DFT results

Compound & Symmetry & System & Theory & Remark & Result \\
\hline
Mo(NH)Cl4 on β-Mo2N(001) with both Mo and N atoms in the terminating layer & - & - & r2SCAN+rVV10//rev-vdW-DF2 & the same calculation in rev-vdW-DF2 missed its lab check; some starts fell apart, so it may be short-lived & formation energy (against Mo(s), HCl(g), NH3(g) and H2(g)) -7.25 eV \\
the gas-phase dissociative ionization e⁻ + TaO2(OH) → TaO2 + OH⁺ + 2 e⁻ & - & - & B2GP-PLYP-D3(BJ)//ωB97X-D3(BJ) & not checked against measurements & thermochemical threshold energy at 0 K 17.83 eV \\
a-InGaZnO4 & - & In atom (bonded to 6 O at 2.12 to 2.32 Å), defect-free, quenched sample 8 & HSE06 on r2SCAN geometries & such values missed their lab check, which had only other elements; a learned potential made the glass & quadrupole coupling C_Q of ¹¹⁵In 103 MHz \\
aqueous conversion of [Au(NH3)(H2O)]⁺ and NH3 into [Au(NH3)2]⁺ and H2O & - & - & ωB97M-V/SMD//B3LYP-D4 with 12 explicit outer waters & this method missed its lab check; the method's mean absolute error on like measurements is 1.8 log units & log10 of the binding constant at 25 °C 11.7; standard Gibbs energy of reaction at 25 °C -66.9 kJ/mol \\
interstitial C at the (113) twin boundary in C54 TiSi2 & - & most stable interstitial site, one solute atom per 0.72 nm², with a the shortest axis and c the longest & r²SCAN & not checked against measurements & segregation energy from an interstitial site in bulk TiSi2 (negative if bound) -1.82 eV \\
Si3H8* ⟶ SiH3SiHSiH3* + H* at the Ni-terminated (100) facet of δ-phase Ni2Si (lattice constants b < a < c) & - & - & harmonic transition-state theory on RPBE//rev-vdW-DF2 & an adsorbate has partly split; the barrier may be too low, as DFT didn't follow the whole path; it probably has a faster way to split & log10 of the forward rate constant in s⁻¹ (200 °C) 10.9; log10 of the forward rate constant in s⁻¹ (300 °C) 11.4; log10 of the forward rate constant in s⁻¹ (400 °C) 11.8 \\
m-HfO2 & - & As on the Hf site (As_Hf), charge -2, spin 1/2, about C1 symmetry, nucleus: As with 2 O at 1.85 to 1.86 Å, part of the defect and with the most spin & r2SCAN on HSE06 geometries & this charge is never the stable one; the isotropic part lacks core polarization; in a test radical the isotropic part was over 25% off the all-electron value & isotropic ⁷⁵As hyperfine coupling a -106 MHz; axial ⁷⁵As hyperfine coupling b (A∥ = a + 2b) 285 MHz \\
an isolated pair of neutral F and Sb atoms & - & lowest electronic state found, relative to the separate atoms & scalar-relativistic PBE0 & not checked against measurements & interaction energy (0.5 Å apart) 914.2 eV; interaction energy (0.6 Å apart) 513.1 eV; interaction energy (0.7 Å apart) 305.3 eV; interaction energy (0.8 Å apart) 191.2 eV; interaction energy (0.9 Å apart) 122.2 eV; interaction energy (1 Å apart) 74.30 eV \\
zinc-blende GaAs & - & Ga monovacancy (V_Ga), charge -1, spin 1, about C3v symmetry, nucleus: As with 3 Ga at 2.44 to 2.46 Å, with the most spin, mean of 3 alike & PBEsol on HSE06 geometries & probably depends on the cell's size; the isotropic part lacks core polarization; in a test radical the isotropic part was over 25% off the all-electron value & isotropic ⁷⁵As hyperfine coupling a 141 MHz; axial ⁷⁵As hyperfine coupling b (A∥ = a + 2b) 38.8 MHz \\
amorphous multicomponent oxide with In, Ga and Zn cations in a mole ratio of 2:1:1 & - & O atom (bonded to 1 In, 1 Ga and 1 Zn; 3.02 Å from the defect) at an O vacancy holding one H (charge +1; as H on metal; the missing O was bonded to 1 In, 1 Ga and 1 Zn; nearest metals Ga at 1.7 Å, Zn at 2.1 Å, In at 2.1 Å, In at 3.6 Å and In at 3.8 Å) & HSE06 on r2SCAN geometries & such values missed their lab check; a learned potential made the glass & quadrupole coupling C_Q of ¹⁷O 6.15 MHz \\
HfB2 & P6/mmm & Cu on the Hf site (Cu_Hf), rich limits set by the pure elements or spontaneous vacancies, ignoring other compounds & RPBE on r2SCAN geometries & not checked against measurements; may not be converged with the cell's size & solution energy (Hf-rich, Cu from bulk Cu) 4.52 eV; solution energy (B-rich, Cu from bulk Cu) 1.59 eV \\
substrate-free cubic CeO2 film (Fm-3m fluorite phase, (111) orientation, 5 cation layers) & - & with 3 H2O taken up on each face per 51 Å² cell & one-shot HSE06 on r2SCAN+rVV10 orbitals and geometries & not checked against measurements; sensitive to the arrangement of H; one-shot gaps come out too wide in this compound; the k-mesh can miss a band edge & electron affinity (face with the higher vacuum level) 2.70 eV; electron affinity (face with the lower vacuum level) 2.27 eV; calculated band gap (counting any surface states) 4.40 eV \\